First-principles data

[MACE-MPA-0 (machine-learned potential)] TlTe (I4/mcm): lowest zone-centre optic mode frequency (negative when imaginary) = 13.41 cm⁻¹
[HSE06] yttrium sulfide (Y5S7) (C2/m, monoclinic) (remark: doubtful: it includes the strain energy of another functional's geometry): formation energy from the elements = -2.34 eV atom⁻¹
[EAM (force field)] Ti-Ta-Fe-Co compound TiTaFeCo (F-43m, cubic) (remark: without LO-TO splitting): top zone-centre optical mode = 273 cm⁻¹
[rev-vdW-DF2] ordered TiI1.5Br1.5 (Amm2, orthorhombic): formation energy from the elements = -1.33 eV atom⁻¹
[PBEsol] Rb3ErV2O8 (P-3m1), -1.2% biaxial strain in the (11-20) plane (remark: not the ground state): strain along the (11-20) plane normal = 0.765 %
[r²SCAN] copper chromium telluride (CuCrTe2) (R-3m, rhombohedral): atomic volume = 27.5 Å³/atom
[r²SCAN] ordered Ba0.5Sr0.5Al2Se2Te2 (C222, orthorhombic): hole effective mass m_h* harmonically averaged over directions = 0.656 m0, median energy of optical excitations = 5.629 eV
[MACE-MPA-0 (machine-learned potential)] Th4N2Bi2SO (C222, orthorhombic): formation energy from the elements = -1.69 eV atom⁻¹